Calculated properties

[r2SCAN+rVV10] a free-standing (-111) film of 6 cation layers cut from monoclinic (P21/c) ZrO2, bare, doped with 2 Nd for Zr and 1 O vacancy per 44 Å² cell, dopants in the middle layers (remark: not checked against measurements): ⟨ECoN⟩ of Nd = 7.3, mean neodymium bond length ⟨d⟩ = 2.391 Å, avg. Nd partial charge (Bader) = 2.17 e, minimum distance between neodymium atoms = 3.81 Å, minimum Nd–oxygen vacancy separation = 1.95 Å, average change in the vectors between bonded atoms far from any dopant = 0.12 Å